With r²SCAN+rVV10, we obtain for Ga(010) on YVO4(110) (zircon structure) (remark: this method failed a lab check: a work of adhesion's change between two substrates) an interfacial work of separation of 0.640 J/m^2, an interfacial work of adhesion (bounded above by 2γ of the metal) of 0.640 J/m^2 and a contact angle θ of 121 degrees.
With r²SCAN+rVV10, we obtain for cubic Ta(110) on an orthorhombic Bi$_2$MoO$_6$(100) substrate (remark: this method failed a lab check: work of separation) an interfacial work of separation of 3.49 J/m^2.
Calculations on P21/c Ag2SiS3(10-1) on P63/mmc WSe2(0001) with r²SCAN+rVV10 yield an interfacial work of separation of 0.226 J/m^2, a d$_{min}$ (film–substrate) of 2.84 angstrom and an interface dipole barrier of 0.370 eV.
With r²SCAN+rVV10, we obtain for the SrF$_2$(111) (fluorite structure)–Al(001) interface (remark: this method failed a lab check: a work of adhesion's change between two substrates) an interfacial work of separation of 0.400 J/m^2, an interfacial work of adhesion (bounded above by 2γ of the metal) of 0.398 J/m^2 and a contact angle θ of 132 degrees.